Simulation summary

An H atom (neighbours Zn at 1.78 Å (which has 3 O); nearest O at 2.42 and 2.65 Å; H at 2.17 Å) with the most spin in its sphere at an O vacancy holding two H (charge +1; as two H on metals; the missing O was bonded to 1 In and 3 Zn; nearest metals Zn at 1.8 Å, In at 2.0 Å, Zn at 2.1 Å, Zn at 3.0 Å and Zn at 3.1 Å) in InGaZnO4 in a low-density amorphous state at 4.75 g/cm³ was studied in HSE06 on r²SCAN geometries (remark: a learned potential made the glass; the structure isn't a minimum in HSE06; this form is never the stable one in HSE06), where its l = 0 component of the spin population in the atom's PAW augmentation sphere equals 0.291 electrons.